Computed values

| formula | space group | theory | remark | energy of mixing from AlTe and AlS in the Fm-3m structure [meV/atom] |
|---|---|---|---|---|
| Al4Te3S | No. 221 | MS2 | doubtful: it includes the strain energy of another functional's geometry | 48.27 |